First-principles data

| Crystal | Space group | Case | Theory | Result | measured |
|---|---|---|---|---|---|
| CrS (chromium(II) sulfide) | P6₃/mmc, hexagonal | +2.4% (0001) biaxial strain | DFT-HSE06 | density of states N(E) averaged over approximately EF ± 0.2 eV 0.560 states/eV per atom; highest spin moment of any atom 3.136 μB | unstrained CrS (C2/c): ordered moment 3.4 μB (for Cr, 77 K) |
| TiNb₄ | I4/m, tetragonal | - | OFR2 | density of states N(E) averaged over approximately EF ± 0.2 eV 1.582 states/eV per atom | - |